According to scalar-relativistic CCSD(T), an isolated pair of neutral Li and Ta atoms (lowest electronic state found, relative to the separate atoms) (remark: not checked against measurements) has an interaction energy (0.4 Å apart) of 686.1 eV, an interaction energy (0.45 Å apart) of 492.0 eV, an interaction energy (0.5 Å apart) of 359.3 eV and an interaction energy (0.6 Å apart) of 202.3 eV.